Simulation summary

crystal & space group & method & compressional wave speed in the polycrystal [km s⁻¹] & S-wave velocity VS of the polycrystalline aggregate [km s⁻¹] & Debye characteristic temperature from elastic data [K] \\
\hline
zeta-V2O5 & C2/m & r2SCAN+U, from the elastic constants & 5.75 & 3.30 & 449 \\
TaW2B & #63 & r2SCAN, from the elastic constants & 5.74 & 3.32 & 459 \\
CrZrV2O6 & #146 & r2SCAN, from the elastic constants & 7.81 & 4.09 & 616 \\
ScGa3HO5 & #12 & r2SCAN, from the elastic constants & 5.18 & 2.77 & 359 \\
orthorhombic CrVO4 & Cmcm & r2SCAN, from the elastic constants & 6.93 & 3.97 & 580 \\
AlTi(BO3)2 & #148 & r2SCAN+U, from the elastic constants & 9.78 & 5.42 & 864 \\
KNaLiP7 & #61 & r2SCAN, from the elastic constants & 2.87 & 1.58 & 162 \\
K2SiS4 & #2 & r2SCAN, from the elastic constants & 3.91 & 2.18 & 240 \\
Pt2VO6 & C2/m & r2SCAN+U, from the elastic constants & 5.53 & 2.74 & 395 \\
TlCuO & #14 & r2SCAN+U, from the elastic constants & 2.08 & 0.93 & 112 \\
GeSi8C9 & #119 & r2SCAN, from the elastic constants & 11.69 & 7.46 & 1104 \\
MnGe(BO3)2 & R-3 & r2SCAN+U, from the elastic constants & 7.99 & 4.40 & 678 \\
rhombohedral aluminium fluoride & - & r2SCAN, from the elastic constants & 6.56 & 4.63 & 670 \\
BeGa2GeN4 & I-42m & r2SCAN+rVV10, from the elastic constants & 8.16 & 4.78 & 718 \\
BeSiO3 & #39 & r2SCAN, from the elastic constants & 8.24 & 5.04 & 750 \\
CoAl(BO3)2 & P2/c & r2SCAN, from the elastic constants & 10.15 & 6.05 & 990 \\